With r2SCAN+SOC, we obtain for holes in langasite-type La3Zn3Ge2SbO14 (remark: The holes are so heavy that they may hop rather than move in bands, which the calculation assumes) a Seebeck coefficient at 300 K (doping 1e+18 per cm³) of 734 μV/K, a Seebeck coefficient at 300 K (doping 1e+19 per cm³) of 536 μV/K, a Seebeck coefficient at 300 K (doping 1e+20 per cm³) of 338 μV/K and a Seebeck coefficient at 300 K (doping 1e+21 per cm³) of 149 μV/K.